DFT results

At the hybrid DFT (HSE06) level, Co on a lattice site (CoC) in cubic C (carbon) [Fd$\bar{3}$m] (charge -1, spin 1, about C3v symmetry, nucleus: C with 3 C at 1.51 to 1.52 Å and 1 Co at 1.76 Å, 1.76 Å from the atom with the most spin) shows an A$_{iso}$(¹³C) of -22.2 MHz, a dipolar ¹³C hyperfine coupling constant T (A∥ = a$_{iso}$ + 2T) of -2.40 MHz, a ∫(ρ↑ − ρ↓) dV over the atom's Voronoi cell of -0.055 electrons, a s-projected spin magnetization within the atom's PAW sphere of -0.008 electrons and a local p-channel spin population (PAW-sphere projection) of -0.049 electrons.

According to PBEsol on HSE06 geometries, a Be-on-C substitution (BeC) in 4H-silicon carbide (4H polytype, charge +3, spin 1/2, on the quasi-cubic site of C, about C1 symmetry, nucleus: C with 4 Si at 1.84 to 1.90 Å, 3.64 Å from the atom with the most spin) has an A$_{iso}$(¹³C) of 13.8 MHz, a dipolar ¹³C hyperfine coupling constant T (A∥ = a$_{iso}$ + 2T) of 2.63 MHz and a ∫(ρ↑ − ρ↓) dV over the atom's Voronoi cell of 0.027 electrons.